Calculated properties

Co substituting for Si at the coincidence interface of Si-terminated CoSi2(111) with bcc Ta(110) (one antisite per 1.22 nm² of interface, 5:8 surface-cell match, rotation angle 24.7°, Ta under 0.5% and -1.5% in-plane strain) was studied in DFT-PBEsol (remark: the same calculation in r2SCAN missed its lab check; an idealized interface, with no sites tried inside the Ta; the conductor would break within itself first), where its Rice-Wang change in the work of separation per antisite atom (negative if embrittling) (antisite atom on the CoSi2 fracture surface) equals 0.01 eV.
CHCN* dissociation into CH* and CN* on Cu(111) was studied in harmonic transition-state theory on RPBE//rev-vdW-DF2, where its log10 of the forward rate constant in s⁻¹ (200 °C) equals -0.8, its log10 of the forward rate constant in s⁻¹ (300 °C) equals 1.8, its log10 of the forward rate constant in s⁻¹ (400 °C) equals 3.6 and its log10 of the backward rate constant in s⁻¹ (300 °C, per site at unit coverages) equals 4.4.
Within r2SCAN+rVV10, a shorted MIM capacitor with a wurtzite AlN(0001) dielectric and Mo(110) electrodes (6 cation layers, mismatch taken up by straining the bcc Mo, abrupt interfaces, no domain walls) (remark: not checked against measurements; the film is so thin that its interfaces distort its middle) is found to have an out-of-plane polarization in the film's middle as a share of the bulk's of 102 %.
a Si dangling bond (backed by two Si and one O) near the interface of SiO2 on Si(001) (model 3) (0.8 Å deep in Si, measured from interface 2) was studied in TASK (remark: one site in one model; the same calculation in HSE06 failed its lab check), where its effective correlation energy U (charge 0) equals 0.93 eV.